Calculations on neutral iron on the zinc site (Fe_Zn) in MnFe₂ZnN in P4/mmm (30-atom cell, from the pure elements) with r2SCAN yield a formation energy E_f of 0.2 eV.
Calculations on neutral germanium on the rhodium site (Ge_Rh) in SrPdRhGe₂ in P4/nmm (30-atom cell, from the pure elements) with r2SCAN (remark: doubtful) yield a formation energy E_f of 1.8 eV.
With LDA, we obtain for a neutral Hf interstitial in Hf2Sn2S3Se5 in P3m1 (36-atom cell, from the pure elements) (remark: doubtful: it includes the strain energy of another functional's geometry) a formation energy E_f of -2.8 eV.
With PET-MAD-S 1.6 (machine-learned potential), we obtain for a neutral Al vacancy (next to 8 Al and 2 Fe) in LaFeAl11 in P-1 (26-atom cell, from the pure elements) a formation energy E_f of 0.7 eV.
With HSE06, we obtain for a neutral cobalt vacancy (V_Co) (next to 1 Co, 2 Fe, 7 Ni and 2 Pd) in Fe₃Co₃PdNi₉ in Pm (32-atom cell, from the pure elements) (remark: doubtful: it includes the strain energy of another functional's geometry) a formation energy E_f of 1.4 eV.
With PBEsol, we obtain for a neutral bromine vacancy (V_Br) (site 2 of 2) in NaSr₂InBr₆ in R3 (30-atom cell, from the pure elements) a formation energy E_f of 3.8 eV.
Calculations on a neutral boron vacancy (V_B) in Tl₃BO₃ in P6₃/m (28-atom cell, from the pure elements) with r2SCAN+rVV10 (remark: doubtful: it includes the strain energy of another functional's geometry) yield a formation energy E_f of 9.2 eV.
With r2SCAN+SOC, we obtain for a neutral tantalum vacancy (V_Ta) (site 3 of 7) in Ta₁₃Cr₃ in Amm2 (32-atom cell, Ta-rich) (remark: doubtful: it includes the strain energy of another functional's geometry) a formation energy E_f of 3.4 eV.